SrBi2S4 (R-3m, #166), Pb_Bi defect, on 1 of 8 sublattice sites by rVV10 (remark: doubtful: the moment doesn't fit the electron count, so bands are partly filled on this k-mesh) -> net magnetic moment of the simulation cell (spin only) 0.778 Bohr magnetons, maximum site-projected spin moment 0.136 Bohr magnetons
ZrTaNb2 (P4/mmm, #123), neutral Zr_Ta defect, 32-atom host supercell by DFT-HSE06 -> D(E) averaged from about 0.4 eV below to about 0.4 eV above EF 1.190 states/eV per atom
TiNi2Si2 (100) surface (P4/nmm, #129), 7.1-Å-thick slab by DFT-r2SCAN -> mean nearest-neighbour distance 2.307 Å, separation of the film's two opposite outermost atomic planes 5.642 Å, shortest interatomic distance 2.205 Å
K4ThO4 (010) surface (C2/m, #12), 5.6-Å-thick slab by DFT-HSE06 -> CBM depth below vacuum 1.38 eV
Na3Ca3InP4 (P63mc, #186), Sr_Na defect, on 1 of 12 sublattice sites by DFT-HSE06 (remark: doubtful: the k-mesh, or the interpolation on it, may be too coarse) -> theoretical largest spacing between adjacent energy levels near the Fermi level 1.491 eV
SnGe5 (P21/m, #11), Ga_Sn defect, on 1 of 8 sublattice sites by DFT-HSE06 (remark: doubtful: it includes the strain energy of another functional's geometry) -> ΔE_sub -0.01 eV
Ni4TiSi3 (Cmm2, #35) by SOGGA (remark: doubtful: it includes the strain energy of another functional's geometry) -> formation enthalpy -0.56 eV/atom
HfZrPd12In2 (I4/mmm, #139) by MS-PBEl -> D(E) averaged from about 0.4 eV below to about 0.4 eV above EF 0.469 states/eV per atom
Tl4ZrTe4 (C2/m, #12) by MACE-MPA-0 (machine-learned potential) (remark: doubtful: it relaxed to a cell whose proportions differ from the given one's by over 8%; without LO-TO splitting) -> highest phonon wavenumber at q = 0 (without LO–TO splitting) 132 cm⁻¹
SrAu4In (F-43m, #216), K_Sr defect, with 25% potassium by WC -> refractive index n (λ = 193 nm) 1.099, extinction coefficient k at 193 nm 1.473
Hf2InN (11-20) surface (R3m, #160), 8.0-Å-thick slab by DFT-HSE06 -> D(E) averaged from about 0.2 eV below to about 0.2 eV above EF 0.490 states/eV per atom
Sc4PdIn3 (110) surface (P4/mmm, #123), 7.0-Å-thick slab by DFT-HSE06 -> work function φ 3.93 eV
IrCoGe4 (P4/mmm, #123) by DFT-HSE06 -> D(E) averaged from about 0.4 eV below to about 0.4 eV above EF 0.294 states/eV per atom
Nb2Mo2S3Se5 (Cm, #8) by r2SCAN+D3(BJ) -> unit cell dimension a 15.84 Å, b-axis length 3.332 Å, c-axis length 11.55 Å, crystallographic density Dx 5.972 g/cm^3, mean nearest-neighbour distance 2.481 Å, ∠(a, c) of the conventional cell 127.6 deg
ScCoAl5 (P4/mmm, #123), Au_Co defect, on 1 of 4 sublattice sites by DFT-r2SCAN -> unit cell dimension a 4.152 Å, c-axis length 6.649 Å, average nearest-neighbor distance at the 8-coordinate dopant site 2.575 Å, relative variation of the volume per atom 2.716 %
B20 RuGe (P213) by DFT-r2SCAN -> theoretical HOMO-LUMO energy gap ΔEHL 0.181 eV
Zr2Ti2VC5 (R-3m, #166) by DFT-r2SCAN -> D(E) averaged from about 0.4 eV below to about 0.4 eV above EF 0.242 states/eV per atom
Zn3PBrI2 (Pm, #6) by DFT-HSE06 -> theoretical largest spacing between adjacent energy levels near the Fermi level 2.660 eV, theoretical HOMO-LUMO energy gap ΔEHL 2.660 eV
MgAg2Zn (Fm-3m), (110) surface, 4.5 Å film by DFT-HSE06 -> work function φ 3.90 eV
Ti6CrIr5 (Cmmm, #65) by DFT-HSE06 -> volume per atom 14.5 Å³ per atom
Hf3TiS5Se3 (Cm, #8), sheet, 2L by DFT (LDA) -> ionization potential 6.04 eV
GaSF (Pnnm), sheet, 4 layers by PBEsol+D3 -> ionization potential 8.44 eV
CaWO4 (100) surface (I41/amd, #141), 11.0-Å-thick slab by DFT-r2SCAN -> CBM depth below vacuum 3.10 eV
Ni3Sb (Pm-3n, #223), neutral Sb_Ni defect, 32-atom supercell, Ni-rich conditions by WC (remark: doubtful: it includes the strain energy of another functional's geometry) -> defect formation enthalpy ΔHf 2.02 eV
AuSnAs (C2, #5) by MACE-MPA-0 (machine-learned potential) -> lowest zone-center optical phonon frequency (negative if imaginary) 46.97 cm⁻¹
Y4Ag2InGa (R-3m), neutral Ga-on-Y antisite (14-fold site), 32-atom cell, from the pure elements by r2SCAN+SOC (remark: doubtful: it includes the strain energy of another functional's geometry) -> defect formation enthalpy ΔHf 1.10 eV
SnAs (P63/mmc), (10-10) surface, 6.9 Å film by DFT-PBEsol -> work function φ 4.73 eV
Al2Si2O7, (010) film, thickness t ≈ 12 Å (ordered-cell indices), Ga substitution at the outermost Al sites by DFT-HSE06 -> ionization potential 8.57 eV
Y5Ag (110) surface (P4/mmm, #123), 7.5-Å-thick slab by HSEsol -> theoretical band gap 0.00 eV
Mn4AuC2As (P-6m2, #187) by DFT-PBEsol -> single-crystal elastic constant C13 156.1 GPa, single-crystal elastic constant C33 310.4 GPa, single-crystal elastic constant C44 91.06 GPa, maximum site-projected spin moment 2.148 Bohr magnetons, Poisson's ratio (Voigt–Reuss–Hill average) 0.310, speed of sound (longitudinal, polycrystalline) 5.802 km s⁻¹
Cs2UI6 (Fm-3m, #225) by DFT-r2SCAN -> volume per atom 48.3 Å³ per atom
Mg2B (C2/m) by r2SCAN-L -> D(E) averaged from about 0.4 eV below to about 0.4 eV above EF 0.304 states/eV per atom